First-principles data

tantalum niobium silicide (TaNb2Si6) (space group C222), (001) face, film 13.1 angstroms in thickness / r²SCAN / work function φ: 4.1 eV
K2IrBr6 (potassium hexabromoiridate(IV)) (space group Fm-3m), (111) face, film 5.9 angstroms in thickness / r²SCAN / DOS near EF (about ±0.2 eV): 1.186 states/eV per atom